DFT results

We ran RPBE//rev-vdW-DF2 on NH2 adsorbed on Ir(211) precovered with 1.6 (EtCp) per nm² (1.82 nm² cell) (remark: the same calculation in rev-vdW-DF2 missed its lab check on clean surfaces) and found that its formation energy with NH$_{3}$(g) and H$_{2}$(g) as reference states is -0.61 eV.